First-principles data

HSE run on pyrochlore calcium pyrotantalate, substitutional antimony impurity at the calcium site, substituted fraction x = 1/8 finished: calculated widest gap in the density of states around EF = 2.422 eV, calculated highest occupied to lowest unoccupied eigenvalue gap = 0.044 eV, net spin magnetization integrated over the cell = 1 Bohr magnetons, maximum spin magnetic moment on a single atom = 0.183 Bohr magnetons
GGA-PBEsol run on PdAu3 (space group P63/mmc), (10-10) surface, 9.8 Å film finished: mean density of states in a window of roughly ±0.2 eV centred on EF = 0.317 states/eV per atom
HSE run on SrMgLaIn (space group F-43m), neutral lanthanum antisite on the magnesium site, 32 atoms per supercell finished: mean density of states in a window of roughly ±0.4 eV centred on EF = 0.556 states/eV per atom
PBEsol+SOC run on MnFe2Pt (space group I4/mmm), (100) slab, film thickness 3.6 Å (remark: not the ground state) finished: workfunction = 4.29 eV
SOGGA run on Sn6PbGeSi4 (space group C222) finished: volume = 28.4 Å3/atom
GGA-PBEsol run on calcium orthostannate (Ca2SnO4) (space group Pbam), substitutional cadmium impurity at the tin site, substituted fraction x = 1/4 (remark: doubtful: the moment doesn't fit the electron count, so bands are partly filled on this k-mesh) finished: net spin magnetization integrated over the cell = 1.328 Bohr magnetons, maximum spin magnetic moment on a single atom = 0.195 Bohr magnetons
HSE run on La5Ag3 (space group P4/mmm), (110) slab, film thickness 5.3 Å (remark: doubtful: it includes the strain energy of another functional's geometry) finished: surface energy per unit area = 0.73 J/m^2
HSE run on L12 Ni3Ge (space group Pm-3m) finished: mean density of states in a window of roughly ±0.4 eV centred on EF = 0.441 states/eV per atom
HSE run on Zn3S2Se (space group Cmc21), (110) slab, film thickness 7.6 Å finished: calculated band gap = 3.56 eV
MGGAC run on NiPt (space group P3m1), (11-20) surface, 8.0 Å film finished: net magnetization = 0.68 μB/atom
HSE run on Co3Si (space group Pmmn), (100) slab, film thickness 4.0 Å (remark: doubtful: it includes the strain energy of another functional's geometry) finished: surface energy per unit area = 1.18 J/m^2
r²SCAN run on Ca2Ge3O8 (space group C2/m), (110) slab, film thickness 15.4 Å finished: EA = 3.28 eV
HSE run on discandium carbide (Sc2C) (space group P-3m1), (11-20) slab, film thickness 9.9 Å (remark: doubtful: it includes the strain energy of another functional's geometry) finished: surface energy per unit area = 1.68 J/m^2
HISS run on Hf3Mo2Pd (space group Cmmm), (010) slab, film thickness 6.9 Å (remark: doubtful: it includes the strain energy of another functional's geometry) finished: surface energy per unit area = 2.90 J/m^2
r²SCAN run on Fe7Co5Ni2 (space group P4/mmm), substitutional platinum impurity at the iron site (site 4 of 4), with 7.14% platinum finished: unit-cell parameter a = 2.833 angstrom, cell length c = 20.17 angstrom, mean distance between the dopant and its 14 nearest neighbours = 2.710 angstrom, volume change per atom = 0.955 %
GGA-PBEsol run on Ti3FeIr2 (space group P4/mmm), (101) slab, film thickness 14.0 Å finished: surface energy per unit area = 2.82 J/m^2
HSE run on HfCoGe (space group Pnma), (100) slab, film thickness 12.8 Å finished: mean density of states in a window of roughly ±0.2 eV centred on EF = 0.440 states/eV per atom
HSE run on Ba3P2O8 (space group R-3m), substitutional scandium impurity at the barium site (6-fold site), with 8.33% scandium finished: unit-cell parameter a = 5.600 angstrom, cell length c = 20.85 angstrom, volume change per atom = -1.906 %
PBEsol+DMFT run on MoCoNi (space group P3m1), (11-20) slab, film thickness 3.9 Å finished: maximum PM-phase persistent d-shell moment = 0.851 Bohr magnetons, largest instantaneous d-shell moment m_inst = 1.823 Bohr magnetons, effective mass enhancement = 2.083
r²SCAN+rVV10 run on Ti4InGeN2 (space group P-6m2), substitutional sulfur impurity at the nitrogen site, substituted fraction x = 1/8 finished: energy of substitution = 2.27 eV
r²SCAN run on wolframite-type indium tantalate, substitutional platinum impurity at the indium site, with 12.5% platinum (remark: doubtful) finished: calculated widest gap in the density of states around EF = 1.318 eV
rVV10 run on Zr2Pt2GaAl (space group P-6m2), substitutional mercury impurity at the gallium site, substituted fraction x = 1/6 (remark: doubtful: it includes the strain energy of another functional's geometry) finished: energy of substitution = 1.30 eV
LDA run on Fe5Pt4Ni7 (space group Pmmm), Al substituting for Fe (site 2 of 3), 20% Al finished: mean density of states in a window of roughly ±0.4 eV centred on EF = 0.994 states/eV per atom, spin polarization near the Fermi level = -46.77 %, net spin magnetization integrated over the cell = 16.44 Bohr magnetons, maximum spin magnetic moment on a single atom = 2.920 Bohr magnetons
r²SCAN run on Y5CuTe4 (space group I4/m) finished: E_f = -1.31 eV atom⁻¹